Calculated properties

Ag₂HgO₄ (I4₁/a) / DFT (PBEsol) (remark: doubtful) / mean electronic relative permittivity 11.56 / mean lattice thermal conductivity at 300 K 3.388 W/(m K) / lattice thermal conductivity across the c axis at 300 K 3.167 W/(m K) / lattice thermal conductivity along the c axis at 300 K 3.829 W/(m K) / mean lattice thermal conductivity at 300 K with a single isotope of each element 3.400 W/(m K) / long-wavelength refractive index (mean over directions) 3.400
chalcopyrite ZnSiAs₂ (I4̄2d), at p = 2 GPa / DFT (PBEsol) (remark: without LO-TO splitting) / highest zone-center phonon frequency 401 cm-1
SrPbSn₂O₆ (R3), uniaxial strain ∥ [0001]: +1.6%, transverse dimensions constant / DD-r2SCANH+SOC / computed smallest direct gap 4.638 eV
LiInSnTe₃Se (P1) / DFT (PBEsol) / transverse speed of sound in a polycrystal 1.524 km/s / elastic Debye temperature 159.4 K
Rb₃AuSeS (R3c), with the lattice vectors of K₃AuSeS / DFT (r2SCAN) / static dielectric constant 5.5
MgZn4Se2Te3 (R3m), +2% uniaxial strain along [1-100] / DFT (PBEsol) / energy relative to the unstrained cell 1.989 meV/atom / uniaxial stress, positive in tension 1.205 GPa
CaIn₂P₂ (R3̄m), with the lattice vectors of SrIn₂P₂ / hybrid DFT (HSE06) / computed smallest direct gap 0.830 eV
Co₂Cd₂Ge (P3̄m1) / hybrid DFT (HSE06) (remark: without LO-TO splitting) / highest zone-center phonon frequency 264 cm-1
In2GaAs2Sb (P3m1), -1.6% uniaxial strain along [0001] / DFT (r2SCAN) / lattice constant a 4.340 Å / lattice constant c 10.48 Å / density 5.543 g/cm³ / mean distance to the nearest neighbour 2.580 Å / shortest distance from Ga to its first shell of neighbours 2.442 Å / longest distance from Ga to its first shell of neighbours 2.594 Å
Zr₃RuCd₂ (P4/mmm) / DFT (r2SCAN) / lowest optical phonon at the zone centre (negative if imaginary) 63.55 cm⁻¹
2H-NbSe₂, +4.5% shear, axes [11̄00] and [0001] / vdW-DF-cx (remark: without LO-TO splitting) / highest zone-center phonon frequency 295 cm-1
BaZrSe₂ (P6₃/mmc) / SevenNet-l3i5 (machine-learned potential) / bulk modulus 55 GPa
CrC (Fm3̄m), biaxially strained by -0.8% in the (110) plane / SOGGA / net magnetic moment 0.12 μB/atom
ordered AlP₀.₇₅As₀.₂₅ (P4̄m2), -0.8% strain applied along the [100] axis / MN12-SX / computed band gap 2.08 eV
PbNbP₂O₈ (C2/m), with the lattice vectors of BaNbP₂O₈ / PBEsol+DMFT / largest lasting moment of a d shell in the paramagnet 0.937 μB / largest instantaneous moment of a d shell 1.494 μB
AuAsS (Pnma) / DFT (PBEsol) / formation energy 0.04 eV/atom
AgCu₂I₄ (P4̄2m), biaxially strained by +1.2% in the (001) plane / PET-MAD-S 1.6 (machine-learned potential) / volume 32.6 Å³/atom
FeN4 (P-1), -2% biaxial strain in the (001) plane / hybrid DFT (HSE06) / largest spin moment on one atom 0.002 μB
Sc6Sn2SiTe3 (C2/m), at 1 GPa / PET-OMAD-S (machine-learned potential) (remark: without LO-TO splitting) / highest zone-center phonon frequency 321 cm-1
Ta₂MoVS₈ (Pmm2) / HSE06+D3(BJ) / formation energy -1.20 eV/atom
TiN (P-62m), on the lattice of TiO / HISS / computed band gap 0.00 eV; vs observed: unstrained TiN (phase not stated): band gap 0 eV (metallic, no gap)
Be₂Zn₃SSe₄ (R3m) / DFT (r2SCAN) / static dielectric constant 8.6
K₂Te (P4/nmm) / DFT (LDA) / formation energy -0.99 eV/atom
ordered Zr₀.₅Ti₀.₅S₃ (Pm) / HSE06+D3 / density 3.470 g/cm³ / mean distance to the nearest neighbour 2.275 Å / lattice constant a 5.043 Å / lattice constant b 3.503 Å / lattice constant c 9.043 Å / β of the conventional cell 96.69 °